DFT results

- bare cubic TaN(100), distorted, surface Ta atom (bonded to 5 N, and to C of the adsorbate; 0.5 Å below the adsorbate-free surface's top heavy atom; one of 2 alike) beside intact adsorbed pyrrole, coverage 0.65 per nm²: r2SCAN+rVV10 (remark: the thin slab distorts; the surface is metastable, as it has a lower form) shortest bond length Ta-N 2.19 Å, longest bond length Ta-N 2.35 Å, bond length Ta-C (to the adsorbate) 2.29 Å